DFT results

compound  system  functional  remark  result
H2S on the α-cristobalite SiO2(101) facet with 4.9 OCH3 moieties per nm²  0.61 intact molecules per nm²  RPBE-D3//r²SCAN+rVV10  not checked against measurements; distant slab atoms move, so it may depend on the cell's size  ΔE_ads (negative means binding) -0.28 eV
N2H4/AlN(10-10), clean surface  1.08 intact molecules per nm²  ωB97M-V//r²SCAN+rVV10  not checked against measurements  ΔE_ads (negative means binding) -2.58 eV
benzene adsorbed on a free monolayer of MoS2  coverage 0.72 per nm², intact  r²SCAN+rVV10  not checked against measurements  ΔE_ads (negative means binding) -0.50 eV
I* on W(110)  -  r²SCAN+rVV10//rev-vdW-DF2  the same calculation in rev-vdW-DF2 missed its lab check  binding energy to the surface (negative if bound) -3.85 eV; energy of formation from HI(g) and H2(g) -2.76 eV
Si2Cl6 adsorbed on Si-terminated ZrSi2(021) (axes c < a < b)  -  optB88-vdW//rev-vdW-DF2  the same calculation in rev-vdW-DF2 missed its lab check  binding energy to the surface (negative if bound) -0.70 eV; formation energy referenced to gas-phase HCl, SiH4 and H2 -5.61 eV
atomic N adsorbed on hydroxylated β-Ga2O3(010), with 5.8 terminal OH and 5.8 bridging OH per nm²  coverage of 0.73 × 10¹⁴ cm⁻²  RPBE-D3//r²SCAN+rVV10  not checked against measurements; at best metastable, as a reacted form is lower in r2SCAN+rVV10; a bond of the surface opens  ΔE_ads (negative means binding) -1.40 eV; adsorption energy with respect to 1/2 N2(g) 3.66 eV
H2 adsorbed on fluorinated monoclinic ZrO2(-111), with 18.0 F per nm²  coverage 0.75 per nm², intact  RPBE-D3//r²SCAN+rVV10  not checked against measurements; the surface is metastable, as it has a lower form  ΔE_ads (negative means binding) -0.09 eV
(3-aminopropyl)triethoxysilane adsorbed on Si(100)-(2×1), with one H on each dimer atom  0.42 intact molecules per nm²  RPBE-D3//r²SCAN+rVV10  not checked against measurements  ΔE_ads (negative means binding) -0.61 eV
Al(C2H5)2(CH3O) adsorbed on Al-terminated Al3Ta(110)  -  r²SCAN+rVV10//rev-vdW-DF2  the same calculation in rev-vdW-DF2 missed its lab check; some starts fell apart, so it may be short-lived  binding energy to the surface (negative if bound) -2.39 eV; formation energy relative to Al(s), CH4(g), H2O(g) and H2(g) 1.31 eV
F adatom on clean GaN(10-10)  coverage of 1.01 × 10¹⁴ cm⁻²  HSE06-D3//r²SCAN+rVV10  not checked against measurements  ΔE_ads (negative means binding) -3.74 eV; adsorption energy with respect to 1/2 F2(g) -2.96 eV
Ni(111) with adsorbed HCOOH  -  r²SCAN+rVV10//rev-vdW-DF2  the same calculation in rev-vdW-DF2 missed its lab check  binding energy to the surface (negative if bound) -0.84 eV; formation energy referenced to gas-phase H2O, CH4 and H2 1.41 eV
CH3 adsorbed on Al-terminated θ-CuAl2(001) precovered with 8.2 CH3 per nm²  1.46 nm² cell  rev-vdW-DF2  this method missed its lab check on clean surfaces; the surface itself rearranges; the layer rearranges into a higher form than its reference, and a lower one may exist  binding energy to the surface (negative if bound) -1.28 eV; E_ads − E_ads(clean surface), positive if weaker 0.99 eV